DFT results

According to band alignment (HSE06, as a correction to r2SCAN+rVV10), the (0001) surface of MoTe2 (P63/mmc) (against: TiO2) has a barrier for electrons from rutile TiO2 by HSE06 at the most stable face of 0.99 eV, a barrier for holes from rutile TiO2 by HSE06 of -3.50 eV and a limiting barrier from rutile TiO2 by HSE06 of -3.50 eV.